When Mn$_{2}$Ta$_{2}$CSi$_{2}$ (I4/mmm, tetragonal) is calculated with r²SCAN (remark: doubtful), the C$_{44}$ is 84.04 GPa, the Poisson's ratio (Voigt–Reuss–Hill average) is 0.251, the aggregate compressional wave velocity V$_{P}$ is 6.106 km/s, the shear sound speed (polycrystalline) is 3.521 km/s and the elastic Debye temperature θ$_{D}$ is 497.3 K.
When Al$_{3}$Ga$_{3}$P$_{2}$As$_{4}$ (P3m1, trigonal) is calculated with GFN1-xTB (tight binding), the C$_{44}$ is 25.67 GPa, the Poisson's ratio (Voigt–Reuss–Hill average) is 0.275, the H$_{V}$ (empirical estimate) is 4.882 GPa, the aggregate compressional wave velocity V$_{P}$ is 5.100 km/s, the shear sound speed (polycrystalline) is 2.841 km/s and the elastic Debye temperature θ$_{D}$ is 333.6 K.
We ran PET-OMat-S (machine-learned potential) on HfZnGa (P63/mmc) and found that its C$_{44}$ is 90.50 GPa, its Poisson's ratio (Voigt–Reuss–Hill average) is 0.232, its aggregate compressional wave velocity V$_{P}$ is 4.574 km/s, its shear sound speed (polycrystalline) is 2.703 km/s and its elastic Debye temperature θ$_{D}$ is 346.6 K.
When BaIrSnO$_{6}$ (P312, trigonal) is calculated with SevenNet-l3i5 (machine-learned potential), the C$_{44}$ is 31.81 GPa, the Poisson's ratio (Voigt–Reuss–Hill average) is 0.321, the aggregate compressional wave velocity V$_{P}$ is 4.431 km/s, the shear sound speed (polycrystalline) is 2.275 km/s and the elastic Debye temperature θ$_{D}$ is 299.3 K.
When AgNi8In3 (R3m) is calculated with PET-OMat-S (machine-learned potential), the C$_{44}$ is 36.19 GPa, the Poisson's ratio (Voigt–Reuss–Hill average) is 0.366, the aggregate compressional wave velocity V$_{P}$ is 4.516 km/s, the shear sound speed (polycrystalline) is 2.073 km/s and the elastic Debye temperature θ$_{D}$ is 290.3 K.
When Co2AlGa2 (P-3m1) (on the lattice of Co2AlSi2) is calculated with MACE-MPA-0 (machine-learned potential), the C$_{44}$ is 54.54 GPa, the Poisson's ratio (Voigt–Reuss–Hill average) is 0.345, the aggregate compressional wave velocity V$_{P}$ is 6.533 km/s, the shear sound speed (polycrystalline) is 3.180 km/s and the elastic Debye temperature θ$_{D}$ is 459.4 K.
We ran PET-OMAD-S (machine-learned potential) on Hf3TaSn2 (P-3m1) (on the lattice of Ti3TaSn2) and found that its C$_{44}$ is 48.47 GPa, its Poisson's ratio (Voigt–Reuss–Hill average) is 0.360, its aggregate compressional wave velocity V$_{P}$ is 4.566 km/s, its shear sound speed (polycrystalline) is 2.137 km/s and its elastic Debye temperature θ$_{D}$ is 274.8 K.
We ran PET-OMat-S (machine-learned potential) on AlPd$_{6}$Te (P4/mmm, tetragonal) and found that its C$_{44}$ is 28.88 GPa, its Poisson's ratio (Voigt–Reuss–Hill average) is 0.396, its aggregate compressional wave velocity V$_{P}$ is 4.010 km/s, its shear sound speed (polycrystalline) is 1.665 km/s and its elastic Debye temperature θ$_{D}$ is 222.9 K.